DFT results

We ran ωB97X-D3(BJ) on the vapor-phase conversion of Al(CH3)2Cl to Al(CH3N(CH3)NH)(CH3)Cl by protonolysis with (CH3)2NNH2 (byproduct CH4) and found that its Al-N distance (new bond in the first product) is 1.82 Å, its Al-N Mayer bond order (new bond in the first product) is 1.43, its Hirshfeld charge on the Al in the first product is 0.49 e, its H-C distance (new bond in the second product) is 1.10 Å and its H-C Mayer bond order (new bond in the second product) is 1.00. When the reaction Si3H8(g) → SiH(SiH3)2* + H* (dissociative adsorption) at two neighbouring top atoms (bare Si and bare Si) on otherwise hydrogen-terminated Si(111) surface (surface cell area 1.15 nm²) is calculated with transition-state theory on HSE06-D3(BJ)//r2SCAN+rVV10 (remark: r2SCAN+rVV10 missed its lab check on barriers; a lower path may exist), the log10 of the rate of crossing the barrier in s⁻¹ (from the gas at 1 Torr, per free site, 400 °C) is 4.5, the log10 of the rate of crossing the barrier in s⁻¹ (from the gas at 1 Torr, per free site, 600 °C) is 3.8, the log10 of the rate of crossing the barrier in s⁻¹ (from the gas at 1 Torr, per free site, 800 °C) is 3.4, the log10 of the rate of crossing the barrier in s⁻¹ (from the gas at 1 Torr, per free site, 1000 °C) is 3.2, the log10 of the rate constant of crossing the barrier in s⁻¹ (from the adsorbed state, 400 °C) is 11.8 and the log10 of the rate constant of crossing the barrier in s⁻¹ (from the adsorbed state, 600 °C) is 12.0. When a MgO/CaO superlattice (rock salt, (111) orientation) (3/1 cation-layer stacking, stress-free) is calculated with DFT (PBEsol) (remark: not checked against measurements), the energy relative to 0.75 rock-salt MgO + 0.25 rock-salt CaO is 125.2 meV per formula unit. We ran DD-PBE0 on HSE06 geometries on the Hf_Al–Zr_Al pair in wurtzite AlN (space group P6_3mc) (charge -1, spin 1/2, about Cs symmetry, nucleus: N with 3 Al at 1.87 to 1.88 Å, 1 Hf at 2.14 Å and 1 Zr at 2.67 Å, 2.67 Å from the atom with the most spin) and found that its isotropic ¹⁴N hyperfine coupling a is 0.83 MHz, its axial ¹⁴N hyperfine coupling b (A∥ = a + 2b) is 1.64 MHz, its quadrupole coupling eQVzz/h of ¹⁴N is -1.06 MHz and its net spin on the atom (in its Voronoi cell) is 0.053 electrons. We ran ωB97X-D3(BJ) on the gas-phase protolysis TiH2CpCl + H2 → TiH3Cp + HCl and found that its Ti-Cl distance (reacting bond in the first reactant) is 2.20 Å, its Ti-Cl Mayer bond order (reacting bond in the first reactant) is 1.08, its Hirshfeld charge on the Ti in the first reactant is 0.34 e, its H-H distance (reacting bond in the second reactant) is 0.76 Å and its H-H Mayer bond order (reacting bond in the second reactant) is 1.00. When the Ni_C defect in cubic diamond (C) (charge +1, spin 1/2, about C2v symmetry, nucleus: C with 4 C at 1.47 to 1.55 Å, 2.59 Å from the atom with the most spin, mean of 2 alike) is calculated with hybrid DFT (HSE06), the isotropic ¹³C hyperfine coupling a is -5.68 MHz, the axial ¹³C hyperfine coupling b (A∥ = a + 2b) is 2.23 MHz, the net spin on the atom (in its Voronoi cell) is 0.012 electrons and the net s spin on the atom (in its PAW sphere) is -0.001 electrons. We ran PBEsol on HSE06 geometries on the C_Al–Si_Al pair in corundum (Al2O3) (charge -1, spin 1/2, about C1 symmetry, nucleus: Si with 3 O at 1.61 to 1.63 Å and 1 C at 1.79 Å, part of the defect, 1.79 Å from the atom with the most spin) (remark: the isotropic part lacks core polarization) and found that its isotropic ²⁹Si hyperfine coupling a is 2.30 MHz and its axial ²⁹Si hyperfine coupling b (A∥ = a + 2b) is -2.83 MHz. We ran ωB97M-V/SMD//B3LYP-D4 on Si–N bond cleavage in Si(CH3)(NH2)2-NHSiH3 (a cluster model of SiCN) by H2PO4⁻ in aqueous solution (extra explicit waters: 3, etchant: 1 M, mechanism: associative) (remark: this method missed its lab check) and found that its electronic energy of the reactant complex relative to the separated reactants is -52.9 kJ/mol, its electronic energy of the first transition state relative to the separated reactants (Si-O forms) is -47.0 kJ/mol, its electronic energy of the first intermediate relative to the separated reactants (adduct) is -90.1 kJ/mol, its electronic energy of the second transition state relative to the separated reactants (H transfer) is -54.9 kJ/mol, its electronic energy of the second intermediate relative to the separated reactants (adduct) is -87.5 kJ/mol and its electronic energy of the third transition state relative to the separated reactants (Si-N breaks) is -66.5 kJ/mol.